W [Pm$\bar{3}$n], Mn$_\text{i}$ migration by RPBE on r²SCAN geometries (remark: the same calculation in r2SCAN missed its lab check) => E$_{saddle}$,max − E$_{sub}$ 5.35 eV
Hf [P63/mmc], Be migration by the interstitial mechanism by RPBE on r²SCAN geometries (remark: the same calculation in r2SCAN missed its lab check) => E$_{saddle}$,max − E$_{sub}$ 1.68 eV